Calculated properties

Within PBEsol ΔSCF on r2SCAN+rVV10 geometries, an O atom (in C7H9O2Si; bonded to H and Si; accepting an H bond from O, donating an H bond to O) of the adsorbed product of the step O-SiPh(OMe)2* + H2O → O-SiPh(OH)(OMe)* + MeOH (earlier: SiPh(OMe)3 binds at O-H and loses OMe as MeOH) on α-cristobalite SiO2(101) with 4.9 single silanols per nm² (coverage 0.61 per nm²) (remark: not checked against measurements; the product may have lower forms) is found to have an O 1s binding energy shift relative to O bonded to 2 H in gas-phase H2O of -1.55 eV.